Calculated properties

When MgAgCd2Te4 (space group Ama2) (on the lattice of MgAgZn2Te4) is calculated with HSEsol, the computed band-gap energy is 0.00 eV.

When AgAlSiO$_{4}$ (space group #82) (on the lattice of AgAlGeO4) is calculated with HSE06, the computed minimum direct band gap is 3.270 eV.

When Ca$_{2}$Nb$_{2}$SnGe (space group #63) (-1% uniaxial strain along [010]) is calculated with HSE06, the DOS near E$_{F}$ (about ±0.4 eV) is 0.525 states/eV per atom, the total energy per atom referenced to zero strain is 0.679 meV atom⁻¹ and the uniaxial normal stress (compression negative) is -0.876 GPa.

When Ru5Ga3 (space group Cmmm) is calculated with PBEsol, the DOS near E$_{F}$ (about ±0.2 eV) is 0.755 states/eV per atom, the spin polarization ratio near the Fermi energy is -9.71 % and the maximum atom-resolved spin moment is 1.284 μ_B.